Calculated properties

Bi1 Cu1 Te2 [#62] by r2SCAN+rVV10 → G 19 GPa, modulus of elasticity in tension 49 GPa
Bi1 Pd2 [#139] by PBEsol → G 24 GPa, modulus of elasticity in tension 68 GPa
spinel Y2CdSe4 [#227] by r2SCAN+rVV10 → G 19 GPa, modulus of elasticity in tension 51 GPa
Ac1 Ca1 In1 [#194] by PBEsol → G 21 GPa, modulus of elasticity in tension 54 GPa
Sc2N [R-3m] by r2SCAN → G 56 GPa, modulus of elasticity in tension 143 GPa
O1 Sb2 Se2 [#12] by r2SCAN+rVV10 → G 20 GPa, modulus of elasticity in tension 49 GPa
K2Cu2ZrTe4 [Fmm2] by r2SCAN+rVV10 → G 15 GPa, modulus of elasticity in tension 39 GPa
Rh48 Si1 W23 [#6] by PBEsol → G 152 GPa, modulus of elasticity in tension 392 GPa